Simulation summary

Q: What does HSE06 give for Sm3NbO7 in P2_1/c, #14 (remark: 4f levels left out)?
A: The calculated VBM–CBM gap is 4.6 eV.

In experiments on Si2Te3 (hexagonal, P-31c), the band gap is 1.89 eV.
Task: estimate the HSE06 result for Si2Te3 in P6122.
Answer: calculated VBM–CBM gap 2.6 eV